* Y2HfP3 (I4/mmm), (100) facet, film 11.6 angstroms in thickness: r²SCAN average distance from each atom to its closest neighbor 2.662 Å, slab thickness d between the centres of the outermost atoms 9.936 Å, shortest nearest-neighbor distance 2.540 Å
* Co2AlGe2 (P-3m1), (0001) surface, 14.1 Å film: r²SCAN average distance from each atom to its closest neighbor 2.370 Å, slab thickness d between the centres of the outermost atoms 12.65 Å, shortest nearest-neighbor distance 2.334 Å
* Tl2CdGeS4 (I-42m), (001) facet, film 6.5 angstroms in thickness: r²SCAN average distance from each atom to its closest neighbor 2.496 Å, slab thickness d between the centres of the outermost atoms 6.420 Å, shortest nearest-neighbor distance 2.154 Å
* antifluorite Mg2Ge (Fm-3m), (111) facet, film 11.0 angstroms in thickness: r²SCAN average distance from each atom to its closest neighbor 2.716 Å, slab thickness d between the centres of the outermost atoms 8.809 Å, shortest nearest-neighbor distance 2.679 Å
* LaZr2Sn (Cmcm), (001) facet, film 6.6 angstroms in thickness: GGA-PBEsol average distance from each atom to its closest neighbor 3.046 Å, slab thickness d between the centres of the outermost atoms 4.545 Å, shortest nearest-neighbor distance 2.939 Å
* HfNb2P (Cmcm), (010) surface, 14.7 Å film: r²SCAN average distance from each atom to its closest neighbor 2.585 Å, slab thickness d between the centres of the outermost atoms 13.62 Å, shortest nearest-neighbor distance 2.526 Å
* Mg3Pd3Ga2 (Cmcm), (010) surface, 9.9 Å film: r²SCAN average distance from each atom to its closest neighbor 2.601 Å, slab thickness d between the centres of the outermost atoms 8.579 Å, shortest nearest-neighbor distance 2.464 Å
* PdAl, (110) film, ≈10 Å thick, Al → Zn substitution at the outermost Al sites: GGA-PBEsol average distance from each atom to its closest neighbor 2.514 Å, separation of the outermost nuclei along the surface normal 9.555 Å, first-neighbor distance from a substitutional site to the film's host atoms 2.514 Å
* AgBO2 (I-42d), (110) facet, film 14.8 angstroms in thickness: r²SCAN average distance from each atom to its closest neighbor 1.688 Å, slab thickness d between the centres of the outermost atoms 14.09 Å, shortest nearest-neighbor distance 1.341 Å
* YHfP2 (R-3m), (11-20) facet, film 7.6 angstroms in thickness: r²SCAN average distance from each atom to its closest neighbor 2.585 Å, slab thickness d between the centres of the outermost atoms 5.987 Å, shortest nearest-neighbor distance 2.460 Å
* AuSn4Sb (C2/c), (110) facet, film 11.4 angstroms in thickness: GGA-PBEsol average distance from each atom to its closest neighbor 2.825 Å, slab thickness d between the centres of the outermost atoms 8.985 Å, shortest nearest-neighbor distance 2.712 Å
* SnHg3Se4 (Pmn2_1), (010) facet, film 15.0 angstroms in thickness: HSE average distance from each atom to its closest neighbor 2.653 Å, slab thickness d between the centres of the outermost atoms 13.34 Å, shortest nearest-neighbor distance 2.608 Å
* Co2PtNi2Al5 (P4/mmm), (110) facet, film 4.0 angstroms in thickness: r²SCAN average distance from each atom to its closest neighbor 2.428 Å, slab thickness d between the centres of the outermost atoms 2.191 Å, shortest nearest-neighbor distance 2.400 Å
* AgCu9 (Pmmm), (110) facet, film 6.3 angstroms in thickness: r²SCAN average distance from each atom to its closest neighbor 2.514 Å, slab thickness d between the centres of the outermost atoms 4.594 Å, shortest nearest-neighbor distance 2.494 Å
* IrPTe (Pbca), (001) facet, film 12.2 angstroms in thickness: HSE average distance from each atom to its closest neighbor 2.390 Å, slab thickness d between the centres of the outermost atoms 10.63 Å, shortest nearest-neighbor distance 2.278 Å
* RhAl3 (P63/mmc), (11-20) surface, 4.3 Å film: r²SCAN average distance from each atom to its closest neighbor 2.496 Å, slab thickness d between the centres of the outermost atoms 2.491 Å, shortest nearest-neighbor distance 2.452 Å
* ScMnSi (P4/nmm), (100) facet, film 9.4 angstroms in thickness: GGA-PBEsol average distance from each atom to its closest neighbor 2.485 Å, slab thickness d between the centres of the outermost atoms 7.373 Å, shortest nearest-neighbor distance 2.362 Å
* RuGeSi (P4/nmm), (100) facet, film 10.2 angstroms in thickness: r²SCAN average distance from each atom to its closest neighbor 2.394 Å, slab thickness d between the centres of the outermost atoms 8.847 Å, shortest nearest-neighbor distance 2.311 Å
* Pt3Ni (R-3m), (11-20) facet, film 6.8 angstroms in thickness: r²SCAN average distance from each atom to its closest neighbor 2.560 Å, slab thickness d between the centres of the outermost atoms 5.254 Å, shortest nearest-neighbor distance 2.490 Å
* FeCo3Ga2 (P4/mmm), (101) facet, film 5.4 angstroms in thickness: r²SCAN average distance from each atom to its closest neighbor 2.391 Å, slab thickness d between the centres of the outermost atoms 4.677 Å, shortest nearest-neighbor distance 2.348 Å
* Sc5IrNi4 (P4/mmm), (110) facet, film 6.6 angstroms in thickness: r²SCAN average distance from each atom to its closest neighbor 2.639 Å, slab thickness d between the centres of the outermost atoms 4.652 Å, shortest nearest-neighbor distance 2.528 Å
* Sc3Ni2Ga (P4/mmm), (110) surface, 6.7 Å film: r²SCAN average distance from each atom to its closest neighbor 2.662 Å, slab thickness d between the centres of the outermost atoms 4.699 Å, shortest nearest-neighbor distance 2.492 Å
* Ti2Pd, (101) film, about 12 Å thick, with Hf for the outermost Ti: GGA-PBEsol average distance from each atom to its closest neighbor 2.699 Å, separation of the outermost nuclei along the surface normal 10.77 Å, first-neighbor distance from a substitutional site to the film's host atoms 2.730 Å
* delafossite ScCuO2 (R-3m), (11-20) surface, 6.4 Å film: HSE average distance from each atom to its closest neighbor 1.869 Å, slab thickness d between the centres of the outermost atoms 4.778 Å, shortest nearest-neighbor distance 1.823 Å
* TiCoSi4 (R-3m), (11-20) facet, film 9.0 angstroms in thickness: r²SCAN average distance from each atom to its closest neighbor 2.298 Å, slab thickness d between the centres of the outermost atoms 7.245 Å, shortest nearest-neighbor distance 2.223 Å
* Hf3Si, (100) film, ≈11 Å thick, Hf → Ti substitution at the outermost Hf sites: GGA-PBEsol average distance from each atom to its closest neighbor 2.679 Å, separation of the outermost nuclei along the surface normal 9.893 Å, first-neighbor distance from a substitutional site to the film's host atoms 2.591 Å
* SrAg2Al2 (P4/nmm), (110) facet, film 6.6 angstroms in thickness: r²SCAN average distance from each atom to its closest neighbor 2.724 Å, slab thickness d between the centres of the outermost atoms 4.853 Å, shortest nearest-neighbor distance 2.488 Å
* ScZr4N5 (I4/m), (110) facet, film 20.3 angstroms in thickness: r²SCAN average distance from each atom to its closest neighbor 2.215 Å, slab thickness d between the centres of the outermost atoms 19.30 Å, shortest nearest-neighbor distance 2.063 Å
* Fe6Co5Ni, (10-10) film, about 10 Å thick ({211} on the underlying cubic axes), with Ru for the outermost Fe: GGA-PBEsol average distance from each atom to its closest neighbor 2.355 Å, separation of the outermost nuclei along the surface normal 9.460 Å, first-neighbor distance from a substitutional site to the film's host atoms 2.347 Å
* In5GaP6 (C2), (100) facet, film 18.5 angstroms in thickness: HSE average distance from each atom to its closest neighbor 2.475 Å, slab thickness d between the centres of the outermost atoms 17.00 Å, shortest nearest-neighbor distance 2.376 Å
* YPt2Ga (P63/mmc), (10-10) surface, 11.3 Å film: r²SCAN average distance from each atom to its closest neighbor 2.642 Å, slab thickness d between the centres of the outermost atoms 9.720 Å, shortest nearest-neighbor distance 2.530 Å
* K2CdO2 (Pbcn), (010) facet, film 9.2 angstroms in thickness: HSE average distance from each atom to its closest neighbor 2.327 Å, slab thickness d between the centres of the outermost atoms 7.068 Å, shortest nearest-neighbor distance 2.133 Å